[r2SCAN meta-GGA] a-In-Ga-O (cation ratio In:Ga = 1:1), O atom (bonded to 3 Ga at 1.85 to 2.04 Å), melt-quench model no. 7, without defects (remark: such values missed their lab check; a learned potential made the glass): quadrupole coupling C_Q of ¹⁷O = 4.64 MHz, field-gradient asymmetry η = 0.62